Al incorporated on the Sn sublattice (next to 1 C) in Sn2CGe (space group Cm) (1 of 18 replaced) was studied in RPBE, where its density of states within about 0.4 eV of the Fermi energy equals 0.117 states/eV per atom.

A neutral Se-on-Mo antisite in TiMoSe2Te2 (space group P3m1) (supercell size: 24 atoms) was studied in DFT-LDA, where its density of states within about 0.4 eV of the Fermi energy equals 0.626 states/eV per atom.

Within r²SCAN, B incorporated on the C sublattice (site 2 of 6) in NbW2Mo3C6 (space group P3m1) (16.7% B doping) is found to have a density of states within about 0.4 eV of the Fermi energy of 0.344 states/eV per atom.

ordered Hf0.2Ti0.8N (space group R-3m) was studied in r²SCAN, where its density of states within about 0.4 eV of the Fermi energy equals 0.386 states/eV per atom.

Within PBE+SOC, TiHfNbC3 (space group P3m1) is found to have a density of states within about 0.4 eV of the Fermi energy of 0.260 states/eV per atom.

A 2D slab of NbWTeS3 was studied in GGA-PBEsol (remark: doubtful), where its density of states within about 0.4 eV of the Fermi energy equals 0.497 states/eV per atom.

A neutral Ge-on-C antisite (site 2 of 2) in Si4C3Ge (space group Amm2) (supercell size: 32 atoms) was studied in GGA-PBEsol, where its density of states within about 0.4 eV of the Fermi energy equals 0.138 states/eV per atom.

Within r²SCAN, Sr (space group Im-3m) (remark: doubtful: the average over energy may be far from the value at the Fermi level itself, and can even change the other way) is found to have a density of states within about 0.4 eV of the Fermi energy of 1.374 states/eV per atom.

A15 Mo3Pt was studied in SCAN, where its density of states within about 0.4 eV of the Fermi energy equals 0.945 states/eV per atom.

Within GGA-PBEsol, WTiO4 (space group Cmmm) (remark: doubtful: the average over energy may be far from the value at the Fermi level itself, and can even change the other way) is found to have a density of states within about 0.4 eV of the Fermi energy of 0.540 states/eV per atom.

Zr3Cu2Pd2Si2 (space group Amm2) was studied in GGA-PBE, where its density of states within about 0.4 eV of the Fermi energy equals 0.466 states/eV per atom.

SrPd2As2 (space group I4/mmm) was studied in r²SCAN, where its density of states within about 0.4 eV of the Fermi energy equals 0.420 states/eV per atom.

Within r²SCAN, LiCa2Tl (space group Fm-3m) is found to have a density of states within about 0.4 eV of the Fermi energy of 0.446 states/eV per atom.

Within LAK, Fe5Co4Pt (space group P4/mmm) is found to have a density of states within about 0.4 eV of the Fermi energy of 0.419 states/eV per atom, a spin polarisation in the vicinity of the Fermi level of -44.79 % and a maximum spin magnetic moment on a single atom of 3.173 Bohr magnetons.

Si5C (space group Imm2) was studied in SCAN, where its density of states within about 0.4 eV of the Fermi energy equals 0.060 states/eV per atom.

Within GGA-PBEsol, a neutral C vacancy in LiC6 (space group P6/mmm) (under -3% of biaxial strain in the (0001) plane, 42-atom cell) is found to have a density of states within about 0.4 eV of the Fermi energy of 0.151 states/eV per atom.